Computed values

SnInPt₂Ba₂Ge₄ (P4mm) ((1+1) SL) was studied in MS2, where its density of states within about 0.4 eV of the Fermi level equals 0.359 states/eV per atom.